First-principles data

crystal; case; functional; remark; result
(100) face of silicon, 2×1 reconstructed and covered with one hydrogen per dimer atom, after gaining 3.4 HF units per square nanometer; recoil ejection of SiF3 from the surface, kick along the outward normal to the group SiF3 as a whole, which has 1 Si-Si bond to the surface and whose Si lies 1.08 Å below the highest atom, 1.18 nm² cell at 0 K; RPBE on r²SCAN geometries; the same calculation in r2SCAN missed its lab check on differences between elements' cohesive energies; frozen-atom removal energy (to take neutral SiF3 far away with every atom frozen) 2.79 eV
(100)-oriented Si0.5Ge0.5 (2×1 reconstruction, starting termination of one H per dimer atom, subsequent HCl uptake of 4.9 nm⁻²); recoil ejection of SiCl3 from the surface, kick along the outward normal to the group SiCl3 as a whole, which has 1 Si-Ge bond to the surface and whose Si lies 1.18 Å below the highest atom, 1.22 nm² cell at 0 K; PBEsol on r²SCAN geometries; not checked against measurements; frozen-atom removal energy (to take neutral SiCl3 far away with every atom frozen) 2.79 eV
α-cristobalite SiO2(101) with 2.4 OSiMe3 and 2.4 OH per nm²; recoil ejection of CH3 from the surface, kick along the outward normal to the group CH3 as a whole, which has 1 C-Si bond to the surface and whose C lies 1.00 Å below the highest atom, 1.63 nm² cell at 0 K; PBEsol on r²SCAN geometries; not checked against measurements; frozen-atom removal energy (to take neutral CH3 far away with every atom frozen) 4.58 eV
β-Si3N4(0001) with 6.0 F and 6.0 NH per nm²; recoil ejection of NH from the surface, kick 50° from the outward normal at a random open azimuth to the group NH as a whole, which has 2 N-Si bonds to the surface and whose N lies 1.32 Å below the highest atom, 1.50 nm² cell at 0 K; RPBE on r²SCAN geometries; not checked against measurements; frozen-atom removal energy (to take neutral NH far away with every atom frozen) 6.87 eV
pristine Al(110); recoil ejection of Al from the surface, kick along the outward normal to the Al atom, which has 7 Al-Al bonds to the surface and is outermost, 0.90 nm² cell at 0 K; PBEsol on r²SCAN geometries; the same calculation in r2SCAN missed its lab check on differences between elements' cohesive energies; frozen-atom removal energy (to take neutral Al far away with every atom frozen) 4.06 eV
initially bare monoclinic HfO2(-111), then modified (O replaced by 2 F: 5.3 per nm²); recoil ejection of HfF from the surface, kick along the outward normal to the group HfF as a whole, which has 3 Hf-O and 4 Hf-F bonds to the surface and whose Hf lies 1.86 Å below the highest atom, 1.31 nm² cell at 0 K; DFT-r2SCAN; not checked against measurements; frozen-atom removal energy (to take neutral HfF far away with every atom frozen) 20.70 eV
initially bare TiN(100), then modified (N replaced by O: 5.6 per nm²); recoil ejection of O from the surface, kick along the outward normal to the O atom, which has 5 O-Ti bonds to the surface and lies 0.16 Å below the highest atom, 0.71 nm² cell at 0 K; DFT-r2SCAN; not checked against measurements; frozen-atom removal energy (to take neutral O far away with every atom frozen) 8.21 eV
fluorinated α-Al2O3(1-102), with 8.2 terminal F and 8.2 bridging F per nm²; recoil ejection of F from the surface, kick along the outward normal to the F atom, which has 1 F-Al bond to the surface and lies 0.01 Å below the highest atom, 1.22 nm² cell at 0 K; r²SCAN+rVV10 on r²SCAN geometries; not checked against measurements; frozen-atom removal energy (to take neutral F far away with every atom frozen) 7.05 eV